First-principles data

1. (100) TiNbGeSi3 surface (C2, monoclinic), film thickness 8.4 Å: GGA-PBEsol density of states within about 0.2 eV of the Fermi level 0.593 states/eV per atom